First-principles data

compound; space group; case; functional; result; measured
hexagonal BaNaSb; No. 189; -; G0W0 from r2SCAN (with r2SCAN's spin-orbit coupling added); "calculated least direct gap by G0W0 with spin-orbit coupling 1.61 eV; calculated excess of the least direct gap over the band gap by G0W0 with spin-orbit coupling 0.00 eV"; -
Cr3ZnN; P-4m2; double counting: fixed, bands: pbesol, kelvin: 600; PBEsol+DMFT at 600 K with a fixed double counting, paramagnetic; "paramagnet's gap by DMFT 0.0 eV; paramagnet's largest lasting local moment along one axis by DMFT 2.90 μB; largest instantaneous local moment along one axis by DMFT 3.29 μB"; -
hexagonal AlFe₃Zr₂; No. 194; -; PBEsol; formation energy -0.40 eV/atom; -
monoclinic Co₂Mn₃Ge₅; No. 11; -; r²SCAN; "density 6.71 g/cm³; energy above competing phases 86 meV/atom; cohesive energy 3.94 eV/atom; states at Fermi level 0.27 per eV per atom"; -
orthorhombic Al₂B₃O₈H; No. 42; -; HSE06; calculated least direct gap 7.96 eV; -
trigonal Hf₂PNS; No. 156; -; r2SCAN+rVV10; volume 16.6 Å³/atom; -
orthorhombic ordered NiGa₀.₅Al₁.₅O₄; No. 20; -; r²SCAN; formation energy -2.51 eV/atom; -
monoclinic SrC₂; No. 13; -; r²SCAN; formation energy -0.09 eV/atom; SrC2 (I4/mmm): formation enthalpy = -18 kcal/mol (298 K)